DFT results

Formula & Case & Theory & Remark & Result \\
\hline
amorphous SiO2 with 4.1×10¹⁴ OH/cm² & reaction O-[C4H12NSi]* + Mo(NMe2)4 → O-Mo(NMe2)3* + [C4H12NSi]NMe2 (Mo(NMe2)4 = tetrakis(dimethylamido)molybdenum) at a full inhibitor layer of bis(dimethylamino)dimethylsilane (bound by SiMe2(NMe2)2 + H* → SiC4H12N* + C2H7N; 2.1 per nm²), less one molecule per cell,, simulation cell cross-section 1.45 nm² & r2SCAN+rVV10 & an unconfirmed saddle; one patch of a glass that a learned potential made; the reference layer relaxed to a lower form; the slab has a lower form & Bader net atomic charge of the reacting O at the saddle point -1.69 e; Bader net atomic charge of the reacting Si at the saddle point 3.03 e; Bader net atomic charge of the reacting Mo at the saddle point 1.84 e; Bader net atomic charge of the reacting N at the saddle point -1.16 e \\
clean TiN (100) facet & reaction Mo(cht)(CO)3 → C10H7MoO3* + H* (by C-H scission, on the surface's metal atoms; Mo(cht)(CO)3 = tricarbonyl(cycloheptatriene)molybdenum) at a full inhibitor layer of 3-hexyne (bound by hexyne → C6H9* + ½ H2; 2.8 per nm²), less one molecule per cell,, simulation cell cross-section 1.78 nm² & rev-vdW-DF2//r2SCAN+rVV10 & not checked against measurements; from a constrained structure, not a true saddle; other bonds change too & energy of the transition state with respect to the separated reactants 0.61 eV; inhibitor-induced shift in transition-state energy (inhibited minus uninhibited surface, each at its best site) 0.77 eV \\
bare W(110) slab & reaction C8H17S* + H2O → OctSH + OH* at a full inhibitor layer of 1-octanethiol (bound by OctSH → C8H17S* + ½ H2; 6.1 per nm²), 1.48 nm² slab cell, gas phase at 10 Pa & transition-state theory on optB88-vdW//r2SCAN+rVV10 & r2SCAN+rVV10 missed its lab check on layers' densities and losses; a higher saddle may lie on the way & log10(k_rev/s⁻¹) at 250 °C 10.5; log10 of the reaction probability at 250 °C -21.0 \\
amorphous HfO2 with 6.7×10¹⁴ OH/cm² & reaction CHO2* + H2O → HCOOH + OH* at a full inhibitor layer of HCOOH (bound by HCOOH + OH* → CHO2* + H2O; 6.7 per nm²), 1.19 nm² slab cell, gas phase at 10 Pa & transition-state theory on r2SCAN+rVV10 & this method missed its lab check on layers' densities and losses; a higher saddle may lie on the way; an unconfirmed saddle; one patch of a glass that a learned potential made; the loss may only thin the layer; with estimated vibrations & log10 of the net rate per site in s⁻¹ at 150 °C, for this reaction in the absence of competing ones -3.1; log10 of the net rate per site in s⁻¹ at 250 °C, for this reaction in the absence of competing ones -1.9; log10 of the net rate per site in s⁻¹ at 350 °C, for this reaction in the absence of competing ones -1.1; log10 of the net rate per site in s⁻¹ at 450 °C, for this reaction in the absence of competing ones -0.4 \\
clean NiAl (110) facet & reaction Ru(dmbd)(CO)3 → Ru(dmbd)(CO)2* + CO* (Ru(dmbd)(CO)3 = tricarbonyl(2,3-dimethylbutadiene)ruthenium), 0.92 nm² slab cell, gas phase at 10 Pa & transition-state theory on r2SCAN+rVV10 & this method missed its lab check on sticking probabilities; a higher saddle may lie on the way; the adsorbed molecule has a nearly broken bond; the product can fall back, so it assumes a further step that takes 1 s & log10 of the net rate per site in s⁻¹ at 150 °C, for this reaction in the absence of competing ones 4.2; log10 of the net rate per site in s⁻¹ at 250 °C, for this reaction in the absence of competing ones 4.1; log10 of the net rate per site in s⁻¹ at 350 °C, for this reaction in the absence of competing ones 3.9; log10 of the net rate per site in s⁻¹ at 450 °C, for this reaction in the absence of competing ones 1.4 \\
bare Cu(111) slab & reaction Rh(acac)3 → C15H20O6Rh* + H* (by C-H scission; Rh(acac)3 = tris(acetylacetonato)rhodium), 1.48 nm² slab cell, gas phase at 10 Pa & transition-state theory on rev-vdW-DF2//r2SCAN+rVV10 & this method missed its lab check on sticking probabilities; a lower, reacted state exists & Arrhenius activation energy E_a with the adsorbed state as initial state, T = 250 °C 0.72 eV; log10 of the rate constant from the adsorbed state in s⁻¹ at 250 °C 5.3; log10(k_rev/s⁻¹) at 250 °C 6.7; log10 of the reaction probability at 250 °C -9.6 \\
bare Ru(10-10) slab & MoOCl4 adsorbed, 0.92 nm² slab cell, gas phase at 10 Pa & transition-state theory on rev-vdW-DF2//r2SCAN+rVV10 & this method missed its lab check on desorption; a bond of the adsorbed molecule is much longer than in the gas; its electronic state is in doubt; r2SCAN+rVV10's magnetism here may be an artefact & log10 θ_mol,eq (fractional, non-reactive) at 250 °C 0.0 \\
amorphous Al2O3 with 7.2×10¹⁴ OH/cm² & reaction O-H* + SiHCl3 → O-SiHCl2* + HCl, simulation cell cross-section 1.11 nm² & r2SCAN+rVV10 & this method missed its lab check on barriers; a lower path may exist; an adduct forms first, over the path's highest saddle; one patch of a glass that a learned potential made; other bonds change too; the slab has a lower form & transition-state energy (relative to the separated reactants, after an earlier step) -0.91 eV \\